First-principles data

Al2AsSb (space group R3m) (+1.6% biaxial strain in the (0001) plane) was studied in PBE, where its atomic volume equals 27.5 A^3/atom.

Within PBEsol, Zn2SeTe (space group R3m) (+2% uniaxial strain along [0001]) is found to have an atomic volume of 25.4 A^3/atom.

Within LDA, cubic perovskite CsCdF3 (space group Pm-3m) (-2% biaxial strain in the (001) plane) is found to have a computed minimum vertical band gap of 4.163 eV.

Within PET-OMat-S (machine-learned potential), In2AlP2Sb (space group I4mm) is found to have an elastic stiffness coefficient c44 of 20.95 GPa.

Within MACE-MPA-0 (machine-learned potential), Heusler MnRu2Si (space group Fm-3m) (remark: not the ground state) is found to have an atomic volume of 13.0 A^3/atom.

Within PET-OMAD-S (machine-learned potential), CoAl (space group P213) is found to have a bulk elastic modulus of 173 GPa. Measurements on CoAl (CsCl type, Pm-3m) find a bulk modulus of 162 GPa.

TiOHCl (space group Pmm2) was studied in MS2, where its electronic density of states near the Fermi level (within about 0.2 eV) equals 0.377 states/eV per atom, its mean carrier speed at the Fermi energy equals 2.496 10⁵ m/s, its spin polarization near the Fermi level equals -47.72 % and its largest atomic spin magnetic moment equals 0.329 μ_B.

Lu2InGaO6 (space group P-6m2) was studied in MACE-MPA-0+D3(BJ) (machine-learned potential) (remark: without LO-TO splitting), where its highest Γ-point phonon frequency equals 678 cm^-1.

Within PET-MAD-S 1.6 (machine-learned potential), TaW2Mo2C5 (space group P3m1) (P3m1 order with 7% unlike pairs) is found to have a G_Hill of 198.6 GPa, a Hill Young's modulus E_H of 485.8 GPa, an elastic stiffness coefficient c11 of 556.5 GPa, an elastic stiffness coefficient c12 of 152.5 GPa, an elastic stiffness coefficient c13 of 136.2 GPa and an elastic stiffness coefficient c33 of 671.7 GPa.

AgAuSc2O4 (space group P-6m2) was studied in PBEsol, where its atomic volume equals 13.5 A^3/atom.

Within LDA, MnFe2 (space group C2/m) (-1.2% uniaxial strain along [001]) is found to have an electronic density of states near the Fermi level (within about 0.4 eV) of 1.116 states/eV per atom and a largest atomic spin magnetic moment of 1.784 μ_B.

CO2 (space group C2/c) was studied in PBEsol, where its wavenumber of the lowest-lying optical phonon at the Brillouin zone centre (negative if imaginary) equals -138.5 cm^-1, its orientationally averaged electronic relative permittivity ε_r,∞ equals 3.276 and its directionally averaged long-wavelength refractive index equals 1.810. Experimentally, CO2 (cubic) has a refractive index of 1.4 (at 589 nm, solid CO2).